Al3Hf4C6 (space group P6_3/mmc) by GGA-PBE -> N(E) within ~0.4 eV of EF 0.083 states/eV per atom
Si2GeSn (space group Cm), -3.6% uniaxial strain along [100], other dimensions held by LDA -> N(E) within ~0.4 eV of EF 0.134 states/eV per atom, strain-induced change in total energy 14.28 meV per atom, uniaxial stress (tension positive) -5.436 GPa
MnZnTe2 (space group Pmmm), biaxial ε∥ = +2.25%, (010) plane by optB88-vdW -> N(E) within ~0.4 eV of EF 0.251 states/eV per atom, maximum spin magnetic moment on a single atom 4.178 μB, strain-induced change in total energy 7.688 meV per atom, mean in-plane stress (negative in compression) 2.158 GPa
PtTi6ZrSi8 (space group Pm), uniaxially strained by +1.5% along [001] by optB88-vdW -> N(E) within ~0.4 eV of EF 0.523 states/eV per atom
MgAg6P4 (space group P-6m2) by r²SCAN -> N(E) within ~0.4 eV of EF 0.307 states/eV per atom
Al4NbC4 (space group P-3m1) by rev-vdW-DF2 -> N(E) within ~0.4 eV of EF 0.136 states/eV per atom
Nb7Co6 (space group R-3m), -1% uniaxial strain along [0001] by MS2 -> N(E) within ~0.4 eV of EF 0.938 states/eV per atom
Mn2V (space group P6_3/mmc), lattice fixed to that of TiMn2 by TPSS (remark: doubtful: the average over energy may be far from the value at the Fermi level itself, and can even change the other way) -> N(E) within ~0.4 eV of EF 1.563 states/eV per atom
Ga2CoMn (space group I4/mmm), -2.25% strain along the [001] axis, no transverse cell relaxation by GGA-PBEsol -> N(E) within ~0.4 eV of EF 0.680 states/eV per atom, maximum spin magnetic moment on a single atom 2.447 μB, uniaxial stress (tension positive) -4.261 GPa
NbTaTiC3 (space group P-3m1), P-3m1 configuration, 0% heteroatomic pairs by GGA-PBE -> N(E) within ~0.4 eV of EF 0.315 states/eV per atom, energy relative to the P-3m1 ordering with 33% unlike pairs 9.721 meV per atom
Co4GeSi3 (space group P2_1), at a pressure of 10 GPa by r²SCAN -> N(E) within ~0.4 eV of EF 0.306 states/eV per atom
FeCdSSe (space group Cm) by GGA-PBEsol -> N(E) within ~0.4 eV of EF 0.759 states/eV per atom, maximum spin magnetic moment on a single atom 2.999 μB
m-Ni4B3 by GGA-PBEsol -> N(E) within ~0.4 eV of EF 0.447 states/eV per atom
Mo3TaAs4 (space group Cmc2_1), under +6.75% shear between [001] and [010] by GGA-PBE -> N(E) within ~0.4 eV of EF 0.619 states/eV per atom, strain-induced change in total energy 29.20 meV per atom, shear stress 8.091 GPa
Co2MgCd3O6 (space group P31m) by GGA-PBEsol (remark: not the ground state) -> N(E) within ~0.4 eV of EF 0.447 states/eV per atom, spin polarization around the Fermi energy -90.67 %, maximum spin magnetic moment on a single atom 2.320 μB
Ni2Nb8SiSb (space group P422) by r²SCAN -> N(E) within ~0.4 eV of EF 0.811 states/eV per atom